At the r2SCAN+rVV10 level, the reaction O-Hf(C5H5)(NMe2)2* + H2 → O-HfH(C5H5)(NMe2)* + HNMe2 (co-reactant's ligand exchange; following O-H* + HfCp(NMe2)3 → O-Hf(C5H5)(NMe2)2* + HNMe2; the grafted Hf is bonded to one O of the surface) on hydroxylated (101) surface of α-cristobalite SiO<sub>2</sub>, 4.9 OH nm⁻², all single silanols (surface supercell of 1.63 nm²) (remark: not checked against measurements; other bonds change too) shows a reaction energy ΔE, separated reactants → separated products of 1.05 eV, a product-complex energy relative to the separated reactants (products adsorbed, not yet desorbed) of 0.06 eV and an E<sub>des</sub> of the gaseous product of 0.99 eV.
According to r2SCAN+rVV10//rev-vdW-DF2, the reaction SiFN(CH3)2* → SiN(CH3)2* + F* on Si-terminated Mo3Si(110) (remark: not checked against measurements) has an energy of reaction with all species adsorbed separately of 0.46 eV.
At the RPBE//rev-vdW-DF2 level, the reaction SiHCl* → SiH* + Cl* on Si-terminated HfSi(210) (axes b < c < a) (remark: not checked against measurements) shows an energy of reaction with all species adsorbed separately of -0.19 eV.
At the optB88-vdW//rev-vdW-DF2 level, the reaction RhCl(CO)2* + BH2* → Rh(CO)2* + BH2Cl* on Rh(211) (remark: this method puts whole depositions too far uphill) shows an energy of reaction with all species adsorbed separately of 0.16 eV.
At the optB88-vdW//r2SCAN+rVV10 level, the reaction MoO2Cl2 → MoO2Cl* + Cl* at a full inhibitor layer of 1-hexyne (bound by BuCCH → C6H9* + ½ H2; 5.9 per nm²) on bare Mo(110) (1.54 nm² cell) (remark: not checked against measurements; the inhibitors move aside, over an unknown barrier) shows a reaction energy with the products still adsorbed, referenced to the separated reactants of 0.19 eV.
At the rev-vdW-DF2 level, the reaction Ni(iPr-amd)* → Ni* + iPr-amd* on Ni-terminated δ-Ni2Si(100) (axes b < a < c) (iPr-amd: N,N'-diisopropylacetamidinate) (remark: this method puts whole depositions too far uphill) shows an energy of reaction with all species adsorbed separately of 0.05 eV.
At the r2SCAN+rVV10//rev-vdW-DF2 level, *CCO → *C2 + *O over Ru(0001) (remark: not checked against measurements) shows an energy of reaction with all species adsorbed separately of -0.38 eV.
At the r2SCAN+rVV10 level, the etch step (*N)3Si(NH2) + H2O(g) → (*N)3Si(OH) + NH3(g) (H2O replacing NH2) on amorphous Si<sub>3</sub>N<sub>4</sub> substrate covered with NH<sub>2</sub> at 4.3 per nm² and NH at 4.3 per nm² (Si site with initial Si-N bond lengths of 1.72, 1.75, 1.77 and 1.77 Å, cleavage of the 1.72 Å bond, 1.16 nm² surface cell) (remark: not checked against measurements; its edge-sharing tetrahedra may be unusually reactive; one patch of a glass that a learned potential made; one site of one small amorphous model; the surface is metastable, as it has a lower form) shows an overall reaction energy (isolated reactants to isolated products) of -0.56 eV, an adsorbed product complex energy with respect to the isolated reactants of -0.81 eV and a desorption energy of the gas-phase product of 0.25 eV.
At the RPBE//rev-vdW-DF2 level, the reaction Ti(N(CH3)2)2(NH2)Cl2* → Ti(N(CH3)2)2(HCl)(NH)Cl* on N/Ti-terminated TiN(100) (remark: this method puts whole depositions too far uphill) shows an energy of reaction with all species adsorbed separately of 1.33 eV.
According to r2SCAN+rVV10//rev-vdW-DF2, the reaction C2H6* → 2 CH3* on Mo/N-terminated β-Mo2N(001) (remark: not checked against measurements) has an energy of reaction with all species adsorbed separately of -0.08 eV.
At the r2SCAN+rVV10//rev-vdW-DF2 level, loss of one F atom from adsorbed SiF<sub>2</sub> to the surface, forming SiF* and F*, on Si-terminated Mo<sub>5</sub>Si<sub>3</sub>(110) (remark: not checked against measurements) shows an energy of reaction with all species adsorbed separately of 0.52 eV.
At the rev-vdW-DF2//r2SCAN+rVV10 level, the reaction PH3(g) → PH2* + H* (dissociative adsorption; PH2 goes to the Ga atom and H to the Ge atom) at the two atoms of one dimer (bare Ge and bare Ga) on clean Ge(001)-2×1 (2.56 nm² cell) (remark: not checked against measurements) shows a reaction energy with the separated reactants as the zero of energy, to the product of -0.82 eV.
At the rev-vdW-DF2 on r2SCAN+rVV10 geometries level, the reaction Si-O + HBr → Si-Br + H-O of one molecule with one Si-O bond in porous organosilicate glass (SiCOH) with two methyl groups to three Si (modelled as Si27C18O45H54) (mean over 3 typical bonds) (remark: the same calculation in r2SCAN+rVV10 missed its lab check on reaction energies; the glass is a bond-switching model) shows an E(product) − E(empty glass) − E(free molecule) of 0.32 eV.
At the rev-vdW-DF2 level, *CH<sub>3</sub>CHC(O)CHCCC → *CH<sub>2</sub>CHC(O)CHCCC + *H over Ir(211) (remark: not checked against measurements) shows an energy of reaction with all species adsorbed separately of -0.51 eV.
At the RPBE//r2SCAN+rVV10 level, the etch step *WO + *F → WOF(g) (the W is an adatom, and takes F from the terrace) on W(110) with 0.9 F/nm² on the terrace (cell area 1.13 nm²) (remark: not checked against measurements) shows a ΔE<sub>r</sub> for forming the adsorbed products, before they desorb of -1.26 eV.
At the RPBE//rev-vdW-DF2 level, *CH<sub>3</sub>CH(CH<sub>3</sub>)NC(CH<sub>3</sub>)NC(CH<sub>2</sub>)CH<sub>2</sub> → *CH<sub>3</sub>CH(CH<sub>2</sub>)NC(CH<sub>3</sub>)NC(CH<sub>2</sub>)CH<sub>2</sub> + *H over Cu(111) (remark: not checked against measurements) shows an energy of reaction with all species adsorbed separately of 0.87 eV.